DFT results

| Formula | Space group | Case | lab value | Method | Remark | Result |
|---|---|---|---|---|---|---|
| AlN₃Zr₄ | P6₃/mmc | sulfur substitutional on nitrogen (site 1 of 2), 1 in 18 | - | r2SCAN | - | a 3.263 Å; cell parameter along the c axis 25.15 Å; ⟨d⟩ from the doped site to its 6 NNs 2.522 Å; per-atom volume change ΔV/V0 1.930 % |
| potassium tetrafluoromanganate(III) (KMnF₄) | P2₁/c | neutral oxygen interstitial, 24-atom cell | - | LDA | - | net spin magnetisation per cell 16 μ_B; maximum site-projected spin moment 3.601 μ_B |
| AuCo₂NaO₄ | C2/m | - | - | HSE06 | - | formation enthalpy -1.12 eV atom⁻¹ |
| BrN₃Pb | P2₁/m | - | - | r2SCAN | - | conduction-band effective mass 1.06 m_0 |
| FeIr₂Pt | - | (100)-cut slab, about 8 Å thick | - | LDA | - | E_vac − EF 5.35 eV |
| WC-type ruthenium monoboride | - | - | - | HISS | - | calculated Eg 0.00 eV |
| (010)-oriented Pb₄S₃Se surface | P2₁/m | 10.5 Å film | - | HSE06 | - | calculated Eg 1.31 eV |
| (10-10)-oriented Pd₅Zn surface | P-62m | 8.2 Å film | - | r²SCAN+D3(BJ) | - | surface energy 2.25 J m⁻² |
| LaO₅SiY | Pc | - | - | SevenNet-0 (machine-learned potential) | - | polycrystalline shear modulus in the Voigt-Reuss-Hill approximation 37.64 GPa; VRH Young's modulus 99.24 GPa; ν_VRH 0.318 |
| H₄La₂Te | R-3m | neutral tellurium monovacancy, 49-atom cell | - | PBEsol | - | calculated widest band gap in the vicinity of the Fermi level 1.339 eV; calculated gap between the highest occupied and lowest unoccupied levels 0.391 eV |
| monoclinic InVO4 | C2/m | Zr substituting for In (site 2 of 2), 1 in 4 | - | HLE17 | - | net spin magnetisation per cell 1 μ_B; maximum site-projected spin moment 0.562 μ_B |
| Ta3Nb4C3N4 | P3m1 | - | - | MS-B86bl | doubtful: it includes the strain energy of another functional's geometry | formation enthalpy -0.70 eV atom⁻¹ |
| Co2Si | Pnma | Au substituting for Co (site 2 of 2), 1 in 16 | - | HSEsol | - | DOS within ~0.4 eV of EF 0.260 states/eV per atom; spin polarization near the Fermi level -5.26 %; net spin magnetisation per cell 14.5 μ_B; maximum site-projected spin moment 1.583 μ_B |
| (110)-oriented Ga₂IrZr surface | Cmcm | 7.7 Å film | - | HSE06 | - | DOS within ~0.2 eV of EF 0.379 states/eV per atom |
| S₂Se₂SnZr | C2/m | chlorine substitutional on selenium (next to 1 Sn and 2 Zr), 1 in 8 | - | LDA | doubtful: it includes the strain energy of another functional's geometry | substitution energy E_sub -1.80 eV |
| cinnabar (mercury sulfide) | P3₂21 | sodium substitutional on mercury, 1 in 12 | undoped HgS (cinnabar (alpha), P3121): band gap = 2.1 eV (direct) | HSE06 | - | calculated widest band gap in the vicinity of the Fermi level 1.925 eV; calculated gap between the highest occupied and lowest unoccupied levels 0.000 eV |